Computed values

zinc-blende SiGe (F-43m), Re substituting for Si, 1 in 27
functional: TASK
net spin moment of the cell: 1 μB
largest spin moment on one atom: 0.817 μB

Cs1 H6 K1 Si1 (F-43m, No. 216), neutral interstitial K (K(i)), periodic cell with 72 atoms
functional: DFT (LDA)
remark: doubtful
net spin moment of the cell: 0.277 μB
largest spin moment on one atom: 0.005 μB

Br6 Tl2 Zr1 (C2/m, No. 12), substitutional Cd impurity at the Tl site (Cd(Tl)), 1 in every 8 substituted
functional: DFT-r2SCAN
net spin moment of the cell: 1 μB
largest spin moment on one atom: 0.444 μB

thenardite-type Cd2SiO4, neutral Si vacancy (V(Si)), periodic cell with 28 atoms
functional: DFT-PBEsol
net spin moment of the cell: 4 μB
largest spin moment on one atom: 0.826 μB

rhombohedral perovskite KNbO3, substitutional Mg impurity at the Nb site (Mg(Nb)), x_Mg = 25%
functional: PBEsol+SOC
net spin moment of the cell: 3 μB
largest spin moment on one atom: 0.636 μB
largest orbital moment on one atom, in size: 0.004 μB

Cs1 Li4 Rb1 Sb2 (Pmm2, No. 25), neutral Sb vacancy (V(Sb)) (site 2 of 2), periodic cell with 32 atoms
functional: DFT-HSE06
remark: doubtful
net spin moment of the cell: 1 μB

Al6 As3 In2 P5 (P3m1, No. 156), neutral In-on-P antisite (In(P)) (site 5 of 5), periodic cell with 48 atoms
functional: DFT (LDA)
remark: doubtful: the moment doesn't fit the electron count, so bands are partly filled on this k-mesh
net spin moment of the cell: 1.731 μB
largest spin moment on one atom: 0.281 μB

Mo1 O4 Zn1 (P2/c, No. 13), substitutional Ag impurity at the Zn site (Ag(Zn)), 1 in every 4 substituted
functional: DFT-r2SCAN
net spin moment of the cell: 1 μB
largest spin moment on one atom: 0.469 μB

Cs3 K1 S2 (P-4m2, No. 115), substitutional Ba impurity at the Cs site (Ba(Cs)) (site 2 of 3), 1 in every 12 substituted
functional: AM05
remark: doubtful
net spin moment of the cell: 0.111 μB
largest spin moment on one atom: 0.001 μB

Hf1 O10 V2 W1 (P4, No. 75), substitutional Ti impurity at the vanadium site (Ti(V)), 1 in every 4 substituted
functional: mTASK
net spin moment of the cell: 1 μB
largest spin moment on one atom: 0.308 μB

Ca1 F6 Si1 (R-3, No. 148), neutral Ca vacancy (V(Ca)), periodic cell with 32 atoms
functional: DFT-r2SCAN
net spin moment of the cell: 2 μB
largest spin moment on one atom: 0.205 μB

Ag2 B2 S3 Se1 (C2, No. 5), substitutional As impurity at the S site (As(S)) (site 2 of 2), 1 in every 12 substituted
functional: DFT (LDA)
remark: doubtful
net spin moment of the cell: 0.067 μB
largest spin moment on one atom: 0.014 μB

NaCl-type SnTe, substitutional Mn impurity at the Sn site (Mn(Sn)), 1 in every 16 substituted
functional: DFT-r2SCAN
net spin moment of the cell: 5 μB
largest spin moment on one atom: 4.621 μB

HfZrO4 (I41md), neutral Hf vacancy, 24-atom cell
functional: EV93
net spin moment of the cell: 4 μB
largest spin moment on one atom: 0.641 μB

O2 Sr1 (Cmcm, No. 63), substitutional In impurity at the Sr site (In(Sr)), 1 in every 12 substituted
functional: DFT (LDA)
net spin moment of the cell: 1 μB
largest spin moment on one atom: 0.213 μB

Ba3 O9 Ti2 Zr1 (Amm2, No. 38), neutral Ba vacancy (V(Ba)) (site 2 of 2), periodic cell with 30 atoms
functional: DFT-r2SCAN
net spin moment of the cell: 2 μB
largest spin moment on one atom: 0.414 μB

S8 Sn1 Ti2 Zr1 (P3m1, No. 156), substitutional Cl impurity at the S site (Cl(S)) (site 2 of 8), 1 in every 24 substituted
functional: r²SCAN+D3(BJ)
remark: doubtful: the moment doesn't fit the electron count, so bands are partly filled on this k-mesh
net spin moment of the cell: 0.616 μB
largest spin moment on one atom: 0.076 μB

Cd1 Ge1 K2 O4 (I-4, No. 82), substitutional Ga impurity at the Ge site (Ga(Ge)), 1 in every 4 substituted
functional: DFT-r2SCAN
net spin moment of the cell: 1 μB
largest spin moment on one atom: 0.152 μB

Sr2ZrTiO6 (I4/m), neutral O vacancy (4-fold site), 30-atom cell
functional: DFT-PBEsol
remark: doubtful: the moment doesn't fit the electron count, so bands are partly filled on this k-mesh
net spin moment of the cell: 0.585 μB
largest spin moment on one atom: 0.111 μB

Mg1 O5 Si1 V1 (Cc, No. 9), neutral vanadium vacancy (Vac(V)), periodic cell with 32 atoms
functional: MGGAC
net spin moment of the cell: 0.988 μB
largest spin moment on one atom: 0.605 μB

PbP2O6 (P21/c), neutral P vacancy (site 1 of 4), 72-atom cell
functional: WC
net spin moment of the cell: 1 μB
largest spin moment on one atom: 0.306 μB

pyrite-type MgO2, substitutional Al impurity at the Mg site (Al(Mg)), 1 in every 16 substituted
functional: DFT-PBEsol
net spin moment of the cell: 1 μB
largest spin moment on one atom: 0.065 μB

Al2 In1 N3 (R3, No. 146), substitutional Sn impurity at the Al site (Sn(Al)) (site 2 of 2), 1 in every 8 substituted
functional: DFT (LDA)
remark: doubtful
net spin moment of the cell: 0.119 μB
largest spin moment on one atom: 0.023 μB

CaLa2RuO6 (P21/c), neutral La interstitial, 40-atom cell
functional: DFT-r2SCAN
net spin moment of the cell: 5 μB
largest spin moment on one atom: 1.256 μB